First-principles data

diamond-cubic Ge (space group Fd-3m), Si on Ge's site next to interstitial H, at the measured lattice, charge -1, C3v symmetry, local vibrational mode: the 3rd highest of 3, 2-fold degenerate / DFT (r2SCAN) (remark: the cell may be too small) / KE(defect Si)/KE(mode): 0.80 / squared amplitude of the normalized mass-weighted eigenvector on a Ge atom 2.38 Å from the defect Si, largest of 3 such values: 0.06 / kinetic energy fraction of the mode localized on the 2nd largest contributor of the 3 Ge neighbors at 2.38 Å from the defect Si: 0.06 / squared amplitude of the normalised mass-weighted eigenvector on a Ge atom 2.38 Å from the defect Si, 3rd largest of 3 such values: 0.06
4H-SiC, C(Si)–Cl(C) pair, 4H polytype, charge +3, Cs symmetry, local vibrational mode: the 2nd highest of 4 / DFT (r2SCAN) (remark: may lie within the host's longitudinal optical band) / KE(defect C)/KE(mode): 0.43 / fraction of the mode's kinetic energy on one C atom 1.54 Å from the defect C atom: 0.10 / fraction of the mode's kinetic energy on one C atom 1.53 Å from the defect C atom: 0.10 / fraction of the mode's kinetic energy on one C atom 1.52 Å from the defect C atom: 0.08 / angle between the c axis and the displacement of the defect C atom: 20 deg
α-GaN, Fe(Ga)–Si(Ga) pair, charge +1, C1 symmetry, local vibrational mode: the 2nd highest of 7 / DFT (r2SCAN) (remark: may lie within the host's longitudinal optical band) / KE(N)/KE(mode) for N at 1.78 Å from defect Si (higher ratio of 2 such atoms): 0.35 / KE(defect Si)/KE(mode): 0.25 / proportion of the vibrational mode's kinetic energy carried by an N neighbour 1.78 Å away from the Si of the defect (lesser share of 2 such neighbours): 0.18 / angle between the c axis and the displacement of the defect Si atom: 85 deg
2H-MoS2 (space group P63/mmc), N on S's site next to Ta on Mo's site, 2H polytype, at the measured lattice, charge 0, Cs symmetry, local vibrational mode: the 3rd highest of 4 / DFT (r2SCAN) / KE(defect N)/KE(mode): 0.93 / fraction of the mode's kinetic energy on a Mo atom 2.00 Å from the defect's N atom: 0.03 / fraction of the mode's kinetic energy on a Mo atom 1.99 Å from the defect's N atom: 0.02 / angle between the c axis and the displacement of the defect N atom: 87 deg
beta-Si₃N₄, C(Si)–Mg(Si) pair, charge -2, C1 symmetry, local vibrational mode: the 2nd highest of 3 found about its light atoms / DFT (r2SCAN) (remark: further local modes may be missing) / KE(defect C)/KE(mode): 0.24 / normalized kinetic energy distribution (KED) weight of the N atom contributing most to the mode out of 3 nearby: 0.16 / modal KE fraction (nearby N, 2nd highest value of 3): 0.13 / modal KE fraction (N neighbour, 1.41 Å from defect C): 0.07 / fractional contribution of a nearby nitrogen atom to the kinetic energy of the mode (3rd highest of 3 such contributions): 0.06 / modal KE fraction (N neighbour, 1.42 Å from defect C): 0.04
m-HfO₂, Si(Hf)–Nᵢ pair, charge +3, C1 symmetry, local vibrational mode: the 2nd highest of 4 / DFT (r2SCAN) / KE(defect N)/KE(mode): 0.59 / modal KE fraction (O neighbour, 1.36 Å from defect N): 0.21 / modal KE fraction (O neighbour, 1.44 Å from defect N): 0.06 / modal KE fraction (O neighbour, 1.38 Å from defect N): 0.02
diamond cubic Si (space group Fd3̄m, cubic), Cᵢ–Hᵢ pair, charge -1, C1 symmetry, local vibrational mode: the highest of 6, mainly a stretch of C-H / DFT (r2SCAN) / KE(defect H)/KE(mode): 0.93 / KE(defect C)/KE(mode): 0.07 / angle between ⟨110⟩ and the displacement of the defect H atom: 3 deg
bixbyite In₂O₃ (space group Ia3̄, cubic), Al(In)–C(O) pair, charge +4, C1 symmetry, local vibrational mode: the 2nd highest of 7 found about its light atoms, mainly a stretch of O-C / DFT (r2SCAN) (remark: further local modes may be missing) / KE(defect C)/KE(mode): 0.66 / modal KE fraction (O neighbour, 1.28 Å from defect C): 0.32 / angle between ⟨111⟩ and the displacement of the defect C atom: 12 deg